{"compound": "Lu4Hf3O12 (112) surface", "space_group": "P-1", "method": "DFT (r2SCAN)", "surface formation energy [J/m2]": 1.03}
{"compound": "CaPd3O4 (211) surface", "space_group": "Pm-3n", "method": "DFT (r2SCAN)", "surface formation energy [J/m2]": 1.47}
{"compound": "Hg2CdSe2S (010) surface", "space_group": "Cmc21", "method": "r²SCAN+rVV10", "surface formation energy [J/m2]": 0.34}
{"compound": "Mn3FeAl4 (211) surface", "space_group": "I4/mmm", "method": "DFT (r2SCAN)", "surface formation energy [J/m2]": 1.92}
{"compound": "TiB", "space_group": "Pnma", "system": "(112) surface", "method": "DFT (r2SCAN)", "surface formation energy [J/m2]": 3.31}
{"compound": "TaCo4Be3 (110) surface", "space_group": "P4/mmm", "system": "spin-paired calculation", "method": "DFT (r2SCAN)", "surface formation energy [J/m2]": 3.10}
{"compound": "Fe8Co2Ga (010) surface", "space_group": "C2/m", "method": "DFT (r2SCAN)", "surface formation energy [J/m2]": 2.43}
{"compound": "BaPd2InSn (112) surface", "space_group": "P4/nmm", "method": "DFT (r2SCAN)", "surface formation energy [J/m2]": 0.76}
{"compound": "TaNb3Ni2 (001) surface", "space_group": "Fmm2", "system": "spin-paired calculation", "method": "DFT (r2SCAN)", "surface formation energy [J/m2]": 2.61}
{"compound": "AgPtO2", "space_group": "P2/m", "system": "(10-1) surface", "method": "DFT (r2SCAN)", "remark": "may be polar", "surface formation energy [J/m2]": 0.77}
{"compound": "Ti4Ni2As3", "space_group": "Amm2", "system": "(140) surface, no spin", "method": "DFT (r2SCAN)", "surface formation energy [J/m2]": 1.61}
{"compound": "RuOs (10-11) surface", "space_group": "P-6m2", "method": "DFT (r2SCAN)", "surface formation energy [J/m2]": 3.46}
{"compound": "Mn6Fe7 (205) surface", "space_group": "C2/m", "method": "DFT (r2SCAN)", "surface formation energy [J/m2]": 2.08}
{"compound": "Cu2Au5 (101) surface", "space_group": "C2/c", "method": "DFT (r2SCAN)", "surface formation energy [J/m2]": 1.04}
{"compound": "Sr3MgO4", "space_group": "Amm2", "system": "(100) surface", "method": "DFT (r2SCAN)", "surface formation energy [J/m2]": 0.48}
{"compound": "NaYO2 (001) surface", "space_group": "C2/c", "method": "DFT (r2SCAN)", "surface formation energy [J/m2]": 0.83}
{"compound": "Ba2Ta5O9 (201) surface", "space_group": "P4/mmm", "method": "DFT (r2SCAN)", "surface formation energy [J/m2]": 1.54}
{"compound": "Y4Cd3In (0001) surface", "space_group": "R-3m", "method": "DFT (r2SCAN)", "surface formation energy [J/m2]": 1.15}
{"compound": "MnNi4", "space_group": "I4/m", "system": "(101) surface", "method": "DFT (r2SCAN)", "surface formation energy [J/m2]": 2.40}
{"compound": "NbTe4", "space_group": "P4/mcc", "system": "(100) surface", "method": "r²SCAN+rVV10", "surface formation energy [J/m2]": 0.27}
{"compound": "Mn2VGa (331) surface", "space_group": "Fm-3m", "method": "DFT (r2SCAN)", "surface formation energy [J/m2]": 1.91}
{"compound": "MnP-type RhGe (010) surface", "method": "DFT (r2SCAN)", "surface formation energy [J/m2]": 1.57}
{"compound": "Ca2ZrF8 (110) surface", "space_group": "I-42m", "method": "DFT (r2SCAN)", "surface formation energy [J/m2]": 0.52}
{"compound": "SbSeBr", "space_group": "Pnma", "system": "(001) surface", "method": "r²SCAN+rVV10", "surface formation energy [J/m2]": 0.28}